Calculated properties

formula	case	theory	remark	quadrupole coupling C_Q of ¹¹⁵In [MHz]	field-gradient asymmetry η
amorphous InGaZnO4 with a low mass density of 4.75 g cm⁻³	In atom (bonded to 6 O; 3.84 Å from the defect) at an O vacancy (charge 0; the missing O was bonded to 2 Ga and 1 Zn; nearest metals Zn at 1.3 Å, Ga at 1.6 Å, Ga at 1.7 Å, Ga at 3.5 Å and In at 3.8 Å)	DFT (r2SCAN)	such values missed their lab check, which had only other elements; a learned potential made the glass; the sign means little, as η is near 1	236	0.95